Within r2SCAN meta-GGA, ordered In0.6Al0.4P (space group Imm2, orthorhombic) is found to have a V/N of 23.5 Å³ per atom.
Within GGA-PBEsol, LaCuSn3 (space group I4mm, tetragonal) is found to have a V/N of 24.4 Å³ per atom.
Within LAK, ordered Sn0.375Si0.625 (space group Cm, monoclinic) is found to have a V/N of 26.1 Å³ per atom.
CdY2Ag (space group P4/mmm) (-1.2% biaxial strain in the (001) plane) was studied in GGA-PBEsol, where its V/N equals 23.9 Å³ per atom.